Calculated properties

RbNaMoS$_{4}$ (P2$_{1}$/m, No. 11)
functional: r2SCAN+rVV10 shifted to the HSE06 gap
refractive index at 589 nm at 47° to the c axis: 2.65
RI at 589 nm (vibration direction 28° from a): 2.67
refractive index along the b axis at 589 nm: 2.80

Al$_{2}$S$_{3}$ (aluminium sulphide) (Cmc2$_{1}$, No. 36)
functional: r2SCAN+rVV10 shifted to the HSE06 gap
real part of the refractive index for E ∥ a at 589 nm: 2.37
refractive index along the b axis at 589 nm: 2.31
refractive index n$_{c}$ at 589 nm: 2.43